Computed values

We ran rev-vdW-DF2 on the reaction Si3H8* → SiH3SiH2* + SiH3* on Si-terminated Mo3Si(110) precovered with 3.7 N(CH3)2 per nm² (1.35 nm² cell) (remark: this method missed its lab check on clean surfaces' barriers; the layer rearranges into a higher form than its reference, and a lower one may exist; the search may have missed a lower arrangement of the layer) and found that its E_a,app (from the gas-phase reactant) is -1.21 eV and its E_TS(covered) − E_TS(clean), both relative to the gas phase is 0.49 eV.
We ran r²SCAN+rVV10 on the reaction N-H* + SiH3(NsBu2) → N-SiH3* + HNsBu2 (first ligand exchange; NsBu2 = di-sec-butylamido) on NH₂/NH-terminated β-Si₃N₄(0001) (6.0 and 6.0 nm⁻², respectively) (cell area 1.50 nm²) and found that its vacuum-referenced highest occupied level of the reacted slab once any volatile product has desorbed is -4.54 eV, its vacuum-aligned lowest empty level of the slab after reaction and purge of any gaseous product is -0.64 eV and its change in slab dipole per cell along the outward normal from before to after the step, once any volatile product has left is -0.24 e Å.
When an O atom (bonded to 4 In at 2.08 to 2.52 Å) in amorphous InGaO_x (In/Ga = 3/1) (quenched sample no. 7, free of defects) is calculated with LAK on r²SCAN geometries (remark: such values missed their lab check; a learned potential made the glass), the ¹⁷O C_Q is 3.19 MHz.
We ran RPBE ΔSCF on r²SCAN+rVV10 geometries on an N atom (bonded to 2 C and Hf) of intact adsorbed Hf(NEt2)4 on uncovered (0001) face of ruthenium (0.63 nm⁻² coverage) (remark: its lab check passed, but had no case like this; the hole is probably overscreened in this small cell; a charge-transfer final state, so the main line may lie higher) and found that its N 1s binding energy (referenced to the Fermi level, calibrated to one measured line) is 397.79 eV.
When a substitutional Mn impurity at the Sn site in rutile stannic oxide (P4₂/mnm) (total magnetization (μB): 3 for q = 0, 4 for q = -1) is calculated with DD-r²SCAN (remark: such values missed their lab check), the lattice relaxation energy in charge state 0, starting from the relaxed structure of charge state -1 is 1.11 eV, the mean number of phonons emitted (Huang–Rhys factor) on relaxing in charge state 0 from the charge -1 geometry is 20, the effective phonon frequency ħΩ for charge state 0 in the 0/-1 configuration coordinate diagram is 51 meV, the lattice relaxation energy in charge state -1, starting from the relaxed structure of charge state 0 is 1.21 eV, the mean number of phonons emitted (Huang–Rhys factor) on relaxing in charge state -1 from the charge 0 geometry is 23 and the effective phonon frequency ħΩ for charge state -1 in the 0/-1 configuration coordinate diagram is 48 meV.
When a free-standing Hf₀.₅Zr₀.₅O₂ slab (parent phase: antipolar orthorhombic Pbca, orientation: (100), cation layers: 6) (indexing cell: 10.0 × 5.2 × 5.1 Å, cation order: alternating Hf/Zr planes, HF coverage: 2 per 27 Å² cell on each face) is calculated with one-shot HSE06 on r²SCAN+rVV10 orbitals and geometries (remark: this method missed its lab check; sensitive to the arrangement of H; the k-mesh can miss a band edge), the IP (bulk VBM, average of both sides) is 8.81 eV.
We ran HSE06 on r²SCAN+rVV10 geometries on Sr-substituted rocksalt CaO (2 Sr_Ca per 16-f.u. cell) (quasi-random site occupation (one cell), zero-stress geometry) (remark: not checked against measurements) and found that its formation energy with respect to 0.875 rocksalt CaO + 0.125 rocksalt SrO is 30.5 meV per formula unit.
When ZnO, layered hexagonal, buckling suppressed by constraint, cation-site dopants Na (4.17%) and Ga (4.17%) (unstressed, disorder represented by a single Zn₄₄Na₂Ga₂O₄₈ quasirandom cell) is calculated with r²SCAN (remark: not checked against measurements), the unit-cell edge length a is 3.431 Å and the c-axis lattice parameter is 4.456 Å.
When interstitial H in non-crystalline In-Ge oxide of metal ratio In:Ge = 5:1 is calculated with HISS (remark: a learned potential made the glass; not checked against measurements; leaves out levels buried in the valence band; some of its traps are shallow in r2SCAN, and may ionise in a larger cell), the site standard deviation of the occupied KS defect level for hydroxyl plus two trapped electrons at charge -1 is 0.36 eV.
We ran GGA-PBEsol on Ti_Co at the Σ3 (112)[11̄0] STGB in fluorite-structured CoSi₂ (1 solute atom per 1.04 nm²) (remark: not checked against measurements) and found that its segregation energy from its most stable form, off the lattice sites beside an empty Co site, in bulk CoSi2 (negative if bound) (most stable site) is -0.52 eV.
We ran r²SCAN on the Sc–Cl complex (Sc(Zr)–Cl(O)) in monoclinic zirconium dioxide (q = +2, 3-fold coordinated O site, host O–Zr bond lengths 2.05–2.16 Å) and found that its net Bader charge of one zirconium atom located 3.8 Å from the centre of the defect is 2.66 e, its net Bader charge of one oxygen atom located 4.6 Å from the centre of the defect is -1.34 e and its net Bader charge of one oxygen atom located 5.0 Å from the centre of the defect is -1.33 e.
We ran r²SCAN+rVV10 with HSE06 band edges on a substitutional Pd impurity at the Bi site in α-bismuth(III) selenide (remark: this method missed its lab check) and found that its max. stable charge state q is 1 e and its lowest stable defect charge state is -1 e.
We ran PBE0-D3(BJ)//ωB97X-D3(BJ) on the reactant complex of the gas-phase protolysis Al(CH3CH(CH3)O)(CH3)2 + CH3SH → Al(CH3CH(CH3)O)(CH3S)(CH3) + CH4 (calculated as a singlet) (remark: not checked against measurements) and found that its relative enthalpy at 298 K (vs. separated reactants) is -59.3 kJ mol⁻¹.
We ran r²SCAN+rVV10 on the band of the Al-N stretch of NH2 bonded to Al (mixed with the motion of the slab's own bonds; the lower in wavenumber of 2 such; 5 modes per cell) at the reacting site before the step N-H* + HfCl4 → N-HfCl3* + HCl on AlN(10-10), with one NH2 on each top Al and one H on each top N (0.9 nm² cell) and found that its average length of the bonds undergoing the stretching vibration is 1.829 Å and its axial component of the bond's Cartesian interatomic force constant is 15.4 eV/Å².
When an O atom (neighbours Zn at 1.96 Å (which has 4 O), In at 2.07 Å (5 O), In at 2.16 Å (5 O), In at 2.37 Å (6 O)) in a-InGaZnO (In:Ga:Zn = 2:1:3) (defect-free, melt-quenched sample 6, broadened by 1 eV, energy scale aligned to the experimental peak of ZnO) is calculated with r²SCAN with a full core hole (remark: not checked against measurements; a learned potential made the glass), the O K-edge XANES peak height (absolute cross section, peak 1 of 4) is 0.83 Mb, the oxygen K-edge photoabsorption cross section at peak 2 of 4 is 0.70 Mb, the O K-edge XANES peak cross-section (peak 3 of 4) is 0.85 Mb and the O K-edge XAS peak cross-section (peak 4 of 4) is 0.38 Mb.
We ran HSE06 ΔSCF on r²SCAN+rVV10 geometries on a surface Ti atom (bonded to 6 O; 1.5 Å below the adsorbate-free surface's top heavy atom) beside intact adsorbed EtCOOH on hydroxylated anatase TiO₂(001) slab with 4.7 terminally bound OH per nm² of surface (0.78 nm⁻² coverage) (remark: the real surface's full reconstruction is left out; its calibration, in a metal, may not carry over; less sure for a transition metal in a compound) and found that its Ti 2p3/2 BE (vs. E_vac of the adsorbate-free surface, one-point calibration to experiment) is 463.32 eV.
We ran transition-state theory on rev-vdW-DF2//r²SCAN+rVV10 on the reaction O-Y(C5H5)2* + H2O → O-Y(C5H5)(OH)* + CpH (co-reactant's ligand exchange; following O-H* + YCp3 → O-Y(C5H5)2* + CpH; the grafted Y is bonded to one O and one OH of the surface) on hydroxylated bixbyite Y₂O₃(111) with 3.1 bridging OH/nm² (1.94 nm² supercell) (remark: r2SCAN+rVV10 missed its lab check on barriers; the barrier may be largely the molecule's release from another site) and found that its log10[k(400 °C)/s⁻¹], starting from the adsorbed state is 5.9.
We ran B3LYP-D4/C-PCM with no outer waters on aqueous-phase [Bi(C₂O₄)(OH)(H₂O)₃] (pentagonal pyramidal, singlet, ligand bound by 2 carboxyl O; ligand, in any protonation state: oxalate) and found that its d(O–H) of the most positively charged hydrogen is 0.972 Å, its ZPVE is 286.9 kJ mol⁻¹ and its coordination number of Bi is 6.
When the reaction Nb-O + HCl → Nb-Cl + H-O of one molecule with one Nb-O bond in vitreous Nb₂O₅ (lowest-lying among such bonds considered) is calculated with r²SCAN+rVV10 (remark: this method missed its lab check on reaction energies; a learned potential made the glass; the search is unsure in glasses with a metal; the attacked bond doesn't fully break), the energy of reaction from the separated gas molecule and glass, negative when energetically favored is -1.20 eV.
When the gas-phase adduct of MoO(CH₃O)₂Cl₂ with CH₃OH preceding protonolysis to MoO(CH₃O)₃Cl and HCl (calculated as a singlet) is calculated with ωB97X-D3(BJ), the Mo-Cl bond length (bond that breaks during the reaction) is 2.35 Å, the Mo-Cl MBO (bond broken on reaction) is 0.90, the H-O bond length (bond that breaks during the reaction) is 0.97 Å, the H-O MBO (bond broken on reaction) is 0.95, the Mo–O distance (bond formed in the reaction) is 2.50 Å and the Mayer bond index of the Mo-O bond that the reaction creates is 0.15.
We ran RPBE ΔSCF on r²SCAN+rVV10 geometries on a surface Co atom (bonded to 9 Co, and to N of the adsorbate; 0.2 Å above the adsorbate-free surface's top heavy atom; one of 2 alike) beside intact adsorbed N2O on uncovered (0001) face of cobalt (1.19 nm⁻² coverage) (remark: at best metastable, as a reacted form is lower; about the mean of a spin-split line) and found that its Co 2p3/2 binding energy shift relative to the substrate peak is -0.11 eV.
When an In atom (bonded to 4 O; 3.60 Å from the defect) at an O vacancy holding two H (charge +2; as one H on metal and a hydroxyl; the missing O was bonded to 3 In; nearest metals In at 2.0 Å, In at 2.1 Å, In at 2.3 Å, Zn at 3.4 Å and In at 3.6 Å) in amorphous InZnO_x (In/Zn = 5/1) is calculated with r²SCAN (remark: not checked against measurements; a learned potential made the glass; without the cell's charged background, about 0.2 eV higher per unit of positive charge; with the core hole its sign may differ), the initial-state ΔBE(In 1s) vs. the In mean in the defect-free film is 0.51 eV and the initial-state indium 1s core-electron binding energy minus that of the same atom without the defect is 0.15 eV.
We ran PBEsol ΔSCF on HSE06 geometries on an O atom (bonded to 2 Al at 1.83 to 1.85 Å and 2 In at 2.26 to 2.34 Å; 4.0 Å from the defect's centre; at the interface) at an O vacancy with 2 N in place of 2 O beside it (charge +4; 0.9 Å into the amorphous Al2O3 from the interface) in a stack of amorphous Al₂O₃ on cubic bixbyite In₂O₃(001) (remark: atoms' shifts narrowly missed their lab check; one small model of the interface; includes a wider rearrangement of the stack; atoms move off their sites) and found that its O 1s binding energy shift with respect to the same atom without the defect is 1.49 eV, its initial-state component of the O 1s CLS vs. the same atom in the defect-free cell is 1.53 eV and its final-state relaxation contribution to the O 1s BE shift vs. the same atom with no defect is -0.04 eV.
We ran B2GP-PLYP-D3(BJ)//ωB97X-D3(BJ) on the gas-phase dissociative ionization e⁻ + SiCl(NMe2) → SiCl + NMe2⁺ (rearranged) + 2 e⁻ (remark: not checked against measurements) and found that its thermodynamic threshold energy at 0 K is 9.78 eV.
We ran r²SCAN on Si on Ga's site next to interstitial N in wurtzite GaN (P63mc) (charge +1, Cs symmetry, local vibrational mode: the 5th highest of 11, mostly of atoms other than the defect's N and Si) (remark: may lie within the host's longitudinal optical band) and found that its Δω_harm (¹⁴N → ¹⁵N at the defect N) is -0.7 cm⁻¹ and its ²⁸Si→³⁰Si isotope shift of the harmonic frequency for the defect's Si atom is -1.9 cm⁻¹.
We ran rev-vdW-DF2 on the dissociation of adsorbed (CH₃)₂NNH₂ to adsorbed N(CH₃)₂ and NH₂ on the Rh(111) surface with CO preadsorbed at a coverage of 9.9 nm⁻² (supercell area of 1.01 nm²) (remark: this method missed its lab check on clean surfaces' barriers; the surface itself rearranges; the layer rearranges into a higher form than its reference, and a lower one may exist; the saddle is mainly another motion than the bond's breaking) and found that its energy barrier for the surface reaction from the adsorbed initial state is 1.70 eV and its E_TS(covered) − E_TS(clean), both relative to the gas phase is 1.27 eV.
We ran r²SCAN with HSE06 band edges on a substitutional Li impurity at the Zr site in PZT 50/50 (Pb₂ZrTiO₆) (R3m) (atoms exchanged with reservoirs of the pure elements) (remark: not checked against measurements) and found that its energy of defect formation with the Fermi level at the gap centre is 5.21 eV and its preferred defect charge q with the electron chemical potential at mid-gap is -3 e.
We ran rev-vdW-DF2//r²SCAN+rVV10 on the etch step Cl(g) → Cl (on its neighbour Si), with the surface's Si-Si parted (the first reaction of Cl• near the Si-Si back bond of (*Si)2(*SiH)SiCl) on Si(100)-(2×1), with one H on each dimer atom (1.18 nm² cell) (remark: r2SCAN+rVV10 missed its lab check on barriers; a barrierless path may exist; another bond may react more easily; its electronic state is in doubt; semilocal DFT tends to lower or remove radicals' barriers; the etchant has already bound at the start; the path was followed in a higher electronic state; the saddle covers only part of the step; the saddle may be that of another motion) and found that its activation energy of the reverse reaction is 0.08 eV.
We ran LAK with a full core hole on r²SCAN geometries on an O atom (neighbours Ga at 1.83 Å (which has 4 O), Zn at 1.97 Å (5 O), In at 2.05 Å (5 O); 3.6 Å from the defect) at an O vacancy (charge 0; the missing O was bonded to 2 Ga and 2 Zn; nearest metals Ga at 1.3 Å, Zn at 1.8 Å, Zn at 2.0 Å, Ga at 2.4 Å and Ga at 3.2 Å) in a-InGaZnO (In:Ga:Zn = 1:2:1) (1 eV broadening applied, energy calibrant: measured ZnO peak) (remark: not checked against measurements; a learned potential made the glass; includes a lasting rearrangement of the glass) and found that its O K-edge XANES peak height (absolute cross section, peak 1 of 4) is 1.09 Mb, its oxygen K-edge photoabsorption cross section at peak 2 of 4 is 0.90 Mb, its O K-edge XANES peak cross-section (peak 3 of 4) is 0.48 Mb and its O K-edge XAS peak cross-section (peak 4 of 4) is 0.38 Mb.
When interstitial Cu in α-quartz GeO2 (P3121) (with the pure elements as reservoirs) is calculated with HSE (remark: a lower state may be missing; not checked against measurements), the energy of defect formation with the Fermi level at the gap centre is 0.34 eV.
We ran r²SCAN+rVV10 on rock salt Al0.67Sc0.33N with Ti on 8.33% of the cation sites and C on 8.33% of the anion sites (stress-free, one quasi-random Al28Sc16Ti4C4N44 cell) (remark: not checked against measurements) and found that its unit-cell edge length a is 4.243 Å.
We ran B3LYP-D4/C-PCM on the intermediate in the aqueous cleavage of the Si-Ge bond of Si(OH)-Ge at a corner of a ten-atom cage cut from silicon and capped with H, as on a (111) face, with Si elsewhere (a cluster model of SiGe) by water (3 further explicit waters, in pure water, direct path with no adduct; at this point: with the bond broken and a new group on the center) and found that its Si–Ge_LG distance (LG: leaving group) is 3.231 Å.